At the r2SCAN level, the (110) surface of diopside (CaMgSi2O6) (C2/c) shows an ionization potential of 7.34 eV.